Simulation summary

r2SCAN predicts that CoSeS (space group P213) has a largest atomic moment of 1.08 μB, a magnetisation of 0.25 T, a size of the spin polarisation at Fermi level of 100 % and a lead of parallel spins over the best other order of 87 meV per magnetic atom.